| formula | method | remark | standard deviation over sites of the lowest single-hop barrier (charge +2, the vacancy moves) [eV] |
|---|---|---|---|
| O-site vacancy in 1:1 In:Ga amorphous oxide (cation atomic ratio) | HSE06 | a learned potential made the glass; not checked against measurements | 0.32 |